First-principles data

A Ga atom (bonded to 4 O; 2.96 Å from the defect) at an O vacancy holding two H (charge 0; as two H on metals; the missing O was bonded to 2 Ga and 1 Zn; nearest metals Ga at 1.9 Å, Zn at 2.1 Å, Ga at 2.2 Å, In at 3.4 Å and Ga at 3.7 Å) in a-InGaZnO4 at a low density of 5.24 g/cm³ was studied in LAK on r2SCAN geometries (remark: such values missed their lab check; a learned potential made the glass), where its quadrupole interaction constant C_Q of the ⁷¹Ga nucleus equals -18.1 MHz.